{"compound": "hexagonal IrMn2N", "space_group": "P-6m2, No. 187", "system": "point defect Zn_Mn, 1 of 18 replaced", "method": "HSE06", "remark": "doubtful: the run may have ended in a false, metastable or unconverged electronic or spin state", "net spin moment of the cell [μB]": 64.25, "largest spin moment on one atom [μB]": 3.833}
{"compound": "chalcopyrite CuGaSe2", "space_group": "I-42d", "system": "Ni substituting for Ga, 1 in 10", "method": "r2SCAN", "net spin moment of the cell [μB]": 2.918, "largest spin moment on one atom [μB]": 1.301}
{"compound": "Mg4Zn3O7", "space_group": "R3m", "system": "Ag substituting for Mg (site 3 of 4), 8.33% Ag", "method": "r2SCAN", "net spin moment of the cell [μB]": 1, "largest spin moment on one atom [μB]": 0.416}
{"compound": "rhombohedral Zn2HgCd2Se5", "space_group": "R3m, No. 160", "system": "point defect P_Se (next to 3 Cd and 1 Zn), 1 of 20 replaced", "method": "BEEF-vdW", "remark": "doubtful: the moment doesn't fit the electron count, so bands are partly filled on this k-mesh", "net spin moment of the cell [μB]": 0.553, "largest spin moment on one atom [μB]": 0.106}